First-principles data

| compound | symmetry | theory | result |
|---|---|---|---|
| MnBO3 | C2/c | hybrid DFT (HSE06) | ΔE_f -2.19 eV/atom |
| orthorhombic Ge2Te3 | F222 | r2SCAN+rVV10 | mean atomic volume 33.9 Å3/atom |